Calculated properties

Calculations on the neutral nitrogen vacancy (VN) (next to 5 Hf and 1 Zr) in ordered Hf0.8Zr0.2N [I4/m] (supercell of 30 atoms) with DFT-PBEsol yield an electronic DOS in a window of about ±0.4 eV centered on the Fermi energy of 0.317 states/eV per atom. With DFT-PBEsol, we obtain for rock-salt europium sulfide an electronic DOS in a window of about ±0.4 eV centered on the Fermi energy of 0.853 states/eV per atom, a spin polarization ratio near the Fermi energy of 80.97 % and a maximum local spin moment of 6.741 μ_B.